Simulation summary

[DFT (PBE)] ZnSiN2 [P3m1], neutral nitrogen antisite on the silicon site (NSi), 36-atom cell: maximum displacement of a host atom from its unrelaxed position = 0.361 angstrom
[HSE06@PBE] wurtzite ZnO [P63mc], (10-10) surface, 14.2 Å film: conduction band minimum below the vacuum level = 4.9 eV; vs experiment: electron affinity = 4.6 eV (single crystal, (10-10) face, sputtered and annealed, extrapolated to time zero after annealing, ARUPS)
[DFT (PBEsol)] Zr6CN5 [P2/m], neutral carbon antisite on the nitrogen site (CN) (site 2 of 3), 24-atom cell: average outward displacement of the defect's nearest neighbors = -0.015 angstrom, maximum displacement of a host atom from its unrelaxed position = 0.032 angstrom
[DFT (r2SCAN)] Ni2AsBi [P-6m2], (11-20) surface, 7.6 Å film: mean density of states in a window of roughly ±0.2 eV centred on EF = 0.615 states/eV per atom
[DFT (r2SCAN)] Fe3C [Pnma]: mean density of states in a window of roughly ±0.4 eV centred on EF = 0.553 states/eV per atom, DOS spin polarization near EF = -37.50 %, highest spin moment of any atom = 2.220 Bohr magnetons
[HSEsol] ZrSnO4 [P-3m1], phosphorus substitutional on oxygen (PO) (next to 3 Sn), 1 in 16: calculated largest energy gap near the Fermi level = 1.814 eV, calculated energy gap between occupied and unoccupied states = 0.000 eV, total magnetic moment per cell = 1 Bohr magnetons, highest spin moment of any atom = 0.305 Bohr magnetons
[DFT-LDA] CrSiTe3, ultrathin sheet: highest spin moment of any atom = 3.104 Bohr magnetons
[DFT (r2SCAN)] SnSi3Ge4 [I-42m], neutral germanium interstitial (Ge_i), 32-atom cell: maximum displacement of a host atom from its unrelaxed position = 0.205 angstrom